| compound | symmetry | case | method | remark | formation energy E_f [eV] |
|---|---|---|---|---|---|
| AsS | P212121 | neutral As interstitial, 32-atom cell, As-rich | OFR2 | doubtful: it includes the strain energy of another functional's geometry | 0.75 |
| Hf3Rh2Al3 | P-62m, No. 189 | neutral Hf antisite on the Rh site (Hf_Rh), relative to the pure elements, supercell of 24 atoms | r²SCAN | - | 4.09 |
| IrRh2NiAl4 | R-3m, No. 166 | neutral Ni antisite on the Ir site (Ni_Ir), relative to the pure elements, supercell of 32 atoms | SevenNet-l3i5 (machine-learned potential) | - | 0.46 |
| HfZr2S3Se3 | - | neutral S vacancy (next to 1 Hf and 2 Zr) in a sheet, 27-atom cell, from the pure elements | HSE06 | doubtful: it includes the strain energy of another functional's geometry | 3.67 |
| Ca2Pt3PdGe4 | P-4m2, No. 115 | neutral vacancy on the Ge sublattice (V_Ge) (site 1 of 3), relative to the pure elements, supercell of 30 atoms | r²SCAN | doubtful | 1.14 |
| TiNbWN3 | P-6, No. 174 | neutral W antisite on the Ti site (W_Ti), relative to the pure elements, supercell of 36 atoms | HSE06 | doubtful: it includes the strain energy of another functional's geometry | 3.33 |
| YInSe3 | R-3, No. 148 | neutral vacancy on the Se sublattice (V_Se), relative to the pure elements, supercell of 30 atoms | HSE06 | doubtful: it includes the strain energy of another functional's geometry | 2.36 |
| ScAl2 | Cmmm, No. 65 | neutral H interstitial (H_i), 72-atom supercell, Al-rich conditions | r²SCAN | - | 0.31 |
| CsNaPb2Br6 | R3, No. 146 | neutral Na self-interstitial (Na_i), relative to the pure elements, supercell of 30 atoms | r²SCAN | - | -0.43 |
| InAl5P2As4 | P1, No. 1 | neutral vacancy on the As sublattice (V_As) (site 3 of 4), relative to the pure elements, supercell of 24 atoms | MS0 | doubtful: it includes the strain energy of another functional's geometry | 3.97 |
| Ti6GeSi2 | P31m | neutral Ti vacancy (4-fold site), 54-atom cell, from the pure elements | r2SCAN+SOC | - | 2.58 |
| InGa3P2As2 | P3m1, No. 156 | neutral vacancy on the Ga sublattice (V_Ga) (next to 3 As and 1 P), relative to the pure elements, supercell of 32 atoms | r²SCAN | - | 3.74 |
| Ga2BiSbO8 | Cmmm, No. 65 | neutral Ga antisite on the Bi site (Ga_Bi), relative to the pure elements, supercell of 48 atoms | SevenNet-l3i5+D3(BJ) (machine-learned potential) | - | 0.15 |
| RuCo3Si8 | Fmmm, No. 69 | neutral vacancy on the Co sublattice (V_Co) (site 1 of 2), relative to the pure elements, supercell of 24 atoms | PET-OMat-S (machine-learned potential) | - | 1.86 |
| Ti2VMo5N4 | Pmm2, No. 25 | neutral Ti antisite on the Mo site (Ti_Mo) (site 1 of 5), relative to the pure elements, supercell of 24 atoms | LDA | doubtful: it includes the strain energy of another functional's geometry | -1.60 |
| InGaAlP3 | Cc | neutral P-on-Al antisite, 36-atom cell, from the pure elements | MACE-MPA-0+D3(BJ) (machine-learned potential) | - | 2.40 |
| ScMo2Fe9 | R-3m | neutral Mo vacancy, 36-atom cell, from the pure elements | vdW-DF2 | doubtful: it includes the strain energy of another functional's geometry | 1.77 |
| Sr2NH | R-3m, No. 166 | neutral Cu interstitial (Cu_i), relative to the pure elements, supercell of 28 atoms | r2SCAN+rVV10 | - | 2.86 |
| Ta3As | P1 | neutral C interstitial, 32-atom cell, As-rich | r2SCAN+rVV10 | doubtful: it includes the strain energy of another functional's geometry | 0.59 |
| Cs2ZnF5 | P4/mmm, No. 123 | neutral H interstitial (H_i), relative to the pure elements, supercell of 32 atoms | PBEsol | - | -3.18 |
| CaCdI4 | C2/m, No. 12 | neutral I antisite on the Ca site (I_Ca), relative to the pure elements, supercell of 36 atoms | MACE-MPA-0+D3(BJ) (machine-learned potential) | - | 5.69 |
| Ca4MgAg3 | P4/mmm, No. 123 | neutral Mg antisite on the Ca site (Mg_Ca), relative to the pure elements, supercell of 32 atoms | r2SCAN+SOC | doubtful: it includes the strain energy of another functional's geometry | 0.26 |
| CuAlTiS4 | Imma, No. 74 | neutral Ti self-interstitial (Ti_i), relative to the pure elements, supercell of 28 atoms | PET-OMAD-S (machine-learned potential) | - | -0.98 |
| Ca2Mg5Y | I4/mmm, No. 139 | neutral Ca self-interstitial (Ca_i), relative to the pure elements, supercell of 32 atoms | LDA | doubtful: it includes the strain energy of another functional's geometry | 0.99 |
| ScCu2Zn10 | P-1 | neutral Zn vacancy (14-fold site), 26-atom cell, from the pure elements | r²SCAN | - | 1.06 |
| Hf4CuSi | P4/mcc, No. 124 | neutral vacancy on the Si sublattice (V_Si), relative to the pure elements, supercell of 24 atoms | MACE-MPA-0 (machine-learned potential) | - | 3.23 |
| Sr2Zn3Al5 | P-4m2 | neutral Zn-on-Al antisite (site 2 of 4), 30-atom cell, from the pure elements | PBEsol | - | 0.04 |
| MgPb3S2Se2 | Pmm2, No. 25 | neutral vacancy on the Pb sublattice (V_Pb) (site 1 of 3), relative to the pure elements, supercell of 32 atoms | PBEsol | - | 2.02 |
| Y2MnIr4Si3 | P-4m2, No. 115 | neutral vacancy on the Ir sublattice (V_Ir) (site 1 of 3), relative to the pure elements, supercell of 30 atoms | r²SCAN | not the ground state | 2.75 |
| Zr3TaS8 | R-3m | neutral S interstitial, 24-atom cell, from the pure elements | r2SCAN+SOC | doubtful: it includes the strain energy of another functional's geometry | 1.36 |
| VZn3Ga3 | R-3m, No. 166 | neutral Zn antisite on the vanadium site (Zn_V), relative to the pure elements, supercell of 28 atoms | PET-OMat-S (machine-learned potential) | - | 2.39 |
| In4AlP2Sb3 | P1 | neutral P vacancy (next to 4 In), 30-atom cell, from the pure elements | PBEsol+D3(BJ) | doubtful: it includes the strain energy of another functional's geometry | 2.11 |